DFT results

PET-MAD-S 1.6 (machine-learned potential) run on HfTiSi4 [Amm2] finished: formation energy per atom = -0.5 eV atom⁻¹
r2SCAN run on PdPtCu6 [Fm-3m] finished: formation energy per atom = -0.1 eV atom⁻¹
PBEsol run on CdTiBrCl5, freestanding sheet finished: formation energy per atom = -1.4 eV atom⁻¹
LDA run on Sn4TeSSe6 [Cm, no. 8] finished: formation energy per atom = -0.3 eV atom⁻¹